When the Bi_Sn defect (site 1 of 3) in trigonal ordered Si0.5Sn0.5 (P3m1) (1 in 12) is calculated with PBE, the substitutional energy is 0.97 eV.

When the Mg_In defect (site 2 of 5) in triclinic AlIn5As6 (P1) (1 in 20) is calculated with PBEsol (remark: doubtful), the substitutional energy is 0.01 eV.

We ran LDA on the Ga_Mg defect in rhombohedral ordered Mg0.5Hg0.5S (R3m) (1 in 7) and found that its substitutional energy is 2.28 eV.

We ran PBEsol on the C_N defect (site 2 of 6) in monoclinic ordered Ga0.5Al0.5N (Cm) (1 in 12) and found that its substitutional energy is 4.14 eV.

When the C_O defect in cubic Pd2Zr4O (Fd-3m) (1 in 4) is calculated with PBEsol, the substitutional energy is 3.31 eV.

When the Bi_Te defect (site 1 of 2) in orthorhombic ordered Y2Se0.5S0.5Te2 (Imm2) (1 in 12) is calculated with LDA (remark: doubtful: it relaxed to a cell whose proportions differ from the given one's by over 8%), the substitutional energy is 2.12 eV.

When the Ga_Sn defect in tetragonal SnCd2S2Se (I4mm) (1 in 5) is calculated with r2SCAN (remark: doubtful: this method may have relaxed the cell to another structure than the given one), the substitutional energy is -0.35 eV.

When the Sn_Al defect in tetragonal Al2Ru (P4/mmm) (1 in 16) is calculated with PBE (remark: doubtful: it includes the strain energy of another functional's geometry), the substitutional energy is 1.00 eV.